{"compound": "β-indium(II) selenide", "system": "W dopant on an In site, 1 out of 16", "method": "MACE-MPA-0+D3(BJ) (machine-learned potential)", "substitutional energy [eV]": 3.21}
{"compound": "Zn4NiSc", "space_group": "#51", "system": "Ta dopant on a Sc site, 1 out of 4", "method": "optB88-vdW", "remark": "doubtful: it includes the strain energy of another functional's geometry", "substitutional energy [eV]": 1.92}
{"compound": "CaPt2GaSi", "space_group": "Cmme", "system": "Zn substituting for Pt (5-fold site), 1 in 12", "method": "GGA-PBEsol", "substitutional energy [eV]": 1.53}
{"compound": "Ti2ZrHfN4", "space_group": "#123", "system": "Mo dopant on a Ti site, 1 out of 8", "method": "r2SCAN meta-GGA", "remark": "doubtful", "substitutional energy [eV]": 3.08}
{"compound": "Al4Au3MgCa2", "space_group": "#21", "system": "Sn dopant on an Al site (site 3 of 3), 1 out of 12", "method": "HSE06 hybrid DFT", "substitutional energy [eV]": -0.24}
{"compound": "Li2GeZrSe4", "space_group": "#10", "system": "Sb dopant on a Se site (next to 1 Ge, 3 Li and 2 Zr), 1 out of 16", "method": "vdW-DF3-opt2", "remark": "doubtful: it includes the strain energy of another functional's geometry", "substitutional energy [eV]": 2.34}
{"compound": "Ca2RuIrSn4", "space_group": "Amm2", "system": "Fe substituting for Ir, 1 in 4", "method": "r2SCAN meta-GGA", "substitutional energy [eV]": 1.70}
{"compound": "SnGe3Se8", "space_group": "C2", "system": "P substituting for Se (site 4 of 4), 1 in 24", "method": "PET-OMat-S (machine-learned potential)", "substitutional energy [eV]": 1.46}
{"compound": "chalcopyrite CuInSe2", "space_group": "I-42d", "system": "Sb substituting for In, 1 in 8", "method": "GGA-PBEsol", "substitutional energy [eV]": 1.67}
{"compound": "Pt3Fe", "space_group": "#123", "system": "Sb dopant on a Fe site, 1 out of 8", "method": "SevenNet-l3i5 (machine-learned potential)", "substitutional energy [eV]": 0.01}
{"compound": "copper sesquioxide", "space_group": "#43", "system": "Cd dopant on a Cu site, 1 out of 12", "method": "GGA-PBEsol", "substitutional energy [eV]": -0.02}
{"compound": "ZnHgMgTe3", "space_group": "#8", "system": "Cu dopant on a Hg site, 1 out of 6", "method": "PET-MAD-S 1.6 (machine-learned potential)", "substitutional energy [eV]": 0.41}
{"compound": "TaSiC2", "space_group": "#8", "system": "Ge dopant on a Si site (site 1 of 2), 1 out of 12", "method": "PET-OMat-S (machine-learned potential)", "substitutional energy [eV]": 1.42}
{"compound": "antiferrodistortive strontium titanium trioxide", "system": "Mo dopant on a Ti site, 1 out of 8", "method": "GGA-PBEsol", "remark": "doubtful", "substitutional energy [eV]": 3.81}
{"compound": "Hg4SSe3", "space_group": "#31", "system": "Cl dopant on a Se site (site 1 of 2), 1 out of 12", "method": "BLYP", "remark": "doubtful: it includes the strain energy of another functional's geometry", "substitutional energy [eV]": -0.51}
{"compound": "Hf3Ge2", "space_group": "#127", "system": "Bi dopant on a Hf site (4-fold site), 1 out of 18", "method": "BLYP", "remark": "doubtful: it includes the strain energy of another functional's geometry", "substitutional energy [eV]": 2.93}
{"compound": "CdI2-type nickel(IV) oxide", "system": "Se dopant on an O site, 1 out of 18", "method": "DFT-LDA", "remark": "doubtful: it includes the strain energy of another functional's geometry", "substitutional energy [eV]": 1.43}
{"compound": "CaCs2F4", "space_group": "#139", "system": "Ba dopant on a Cs site, 1 out of 10", "method": "r2SCAN+D3(BJ)-ATM+SOC", "remark": "doubtful: it includes the strain energy of another functional's geometry", "substitutional energy [eV]": 0.98}
{"compound": "YBaSe2F", "space_group": "#123", "system": "In dopant on an Y site, 1 out of 8", "method": "r2SCAN+D3(BJ)+SOC", "remark": "doubtful: it includes the strain energy of another functional's geometry", "substitutional energy [eV]": 4.73}
{"compound": "YCuAl2", "space_group": "C2/m", "system": "Ta substituting for Y (20-fold site), 1 in 9", "method": "AM05", "remark": "doubtful: it includes the strain energy of another functional's geometry", "substitutional energy [eV]": 2.73}
{"compound": "Cu2BiInSe4", "space_group": "I-42m", "system": "Cd substituting for Bi, 1 in 4", "method": "r2SCAN+D3(BJ)", "substitutional energy [eV]": -1.12}
{"compound": "ZnAg2SiO4", "space_group": "#7", "system": "Hg dopant on a Zn site, 1 out of 4", "method": "GGA-PBEsol", "substitutional energy [eV]": 2.75}
{"compound": "Al3Ga3ScN7", "space_group": "#8", "system": "C dopant on a N site (site 3 of 7), 1 out of 21", "method": "r2SCAN meta-GGA", "substitutional energy [eV]": 4.41}
{"compound": "perovskite zinc metagermanate", "space_group": "#62", "system": "In dopant on a Ge site, 1 out of 8", "method": "MACE-MPA-0+D3(BJ) (machine-learned potential)", "substitutional energy [eV]": 1.39}